Calculated properties

- lithium radium bismuth telluride LiRaBiTe3 [Cmcm], neutral Ra-site vacancy (VRa), Ra-rich regime: r2SCAN+rVV10 E_form 6.0 eV
- Si5O2N2 [P21], neutral N-site vacancy (VN), N-rich regime: r²SCAN E_form 5.8 eV
- potassium barium tungsten oxide K7BaW8O24 [Pm-3m], neutral O-site vacancy (VO), O-rich regime: r²SCAN E_form 6.5 eV
- Ti6C2N [P42/mnm], neutral N vacancy, N-rich: r²SCAN E_form 5.1 eV
- barium strontium arsenide Ba2SrAs4 [Fdd2], neutral Ba-site vacancy (VBa), Ba-rich regime: r2SCAN+rVV10 E_form 4.8 eV
- AgIn2O4 [Fd-3m], neutral O vacancy, O-rich: r²SCAN E_form 0.8 eV
- Cu2Cd2Zn5GeS10 [C2], neutral Cd-site vacancy (VCd), Cd-rich regime: r2SCAN+rVV10 E_form 2.4 eV
- Ca2YAgTe4 [I4/mmm], neutral Te vacancy, Te-rich: r2SCAN+rVV10 E_form 2.6 eV
- AgIn5Hf2(BO3)8 [P63/m], neutral O-site vacancy (VO), O-rich regime: r²SCAN E_form 5.8 eV
- Sr3As8Te3 [Pmn21], neutral Sr-site vacancy (VSr), Sr-rich regime: r2SCAN+rVV10 E_form 5.7 eV
- ScMn2Co2Ni2Sb3 [I-4m2], neutral Co-site vacancy (VCo), Co-rich regime: r²SCAN E_form -0.2 eV
- nickel manganese oxide Ni31MnO32 [Immm], neutral Ni-site vacancy (VNi), Ni-rich regime: r2SCAN+U E_form 1.6 eV
- Chevrel-phase Mo3Te4, neutral Te-site vacancy (VTe), Te-rich regime: r²SCAN E_form 2.3 eV
- Zr15WO9N16 [R3], neutral N-site vacancy (VN), N-rich regime: GGA-PBEsol E_form 0.8 eV
- mercury cadmium zinc oxide HgCd2ZnO4 [I-4], neutral Cd-site vacancy (VCd), Cd-rich regime: r²SCAN E_form 5.2 eV
- intermetallic Ir15Ga16 [Cmmm], neutral Ir-site vacancy (VIr), Ir-rich regime: r²SCAN E_form 0.0 eV